Si, substitutional Ta (Ta_Si), charge 0, spin 1/2, about D2d symmetry, nucleus: Si with 4 Si at 2.36 Å, 6.66 Å from the atom with the most spin, mean of 8 alike / r2SCAN on HSE06 geometries (remark: the isotropic part lacks core polarization) / isotropic ²⁹Si hyperfine coupling a: -1.89 MHz / axial ²⁹Si hyperfine coupling b (A∥ = a + 2b): -0.06 MHz